Calculated properties

Compound; Symmetry; Case; Method; Result
Pd2AgZn; P4/mmm; -; GGA-PBEsol; incompressibility 159 GPa
VCrNi8; P4/m; +2.4% biaxial strain parallel to (001); mBEEF; calculated bandgap 0.0 eV